First-principles data

crystal; space group; case; theory; remark; result
W-Re-Mo-Sn compound W₄Re₃MoSn₄; Amm2; -; HSE06; -; calculated energy gap 0.00 eV
Hf-Ta-Ir compound HfTa₄Ir₅; P4/mmm; (110) surface plane, 8.1 Å thick; HSE06; doubtful: it includes the strain energy of another functional's geometry; surface energy γ 2.90 J/m²